{"formula": "Au1 Li1 Mg1 Sn1", "sg": "F4̄3m", "xc": "r2SCAN with spin–orbit coupling", "remark": "The undoped crystal's own electrons and holes change the coefficient by 10 μV/K or more up to 10²⁰ per cm³ at 300 K, up to 10²¹ at 600 K and up to 10²¹ at 900 K, and the second set's often at heavier doping and lower temperature too. Those values, of which some even have their sign reversed, hang on the overlap, and on giving electrons and holes the same relaxation time. r2SCAN can close a real gap. HSE06 gives these bands no gap", "undoped conductivity over relaxation time (300 K) [×10¹⁸ per Ω m s]": 260, "undoped conductivity over relaxation time (600 K) [×10¹⁸ per Ω m s]": 260, "undoped conductivity over relaxation time (900 K) [×10¹⁸ per Ω m s]": 270}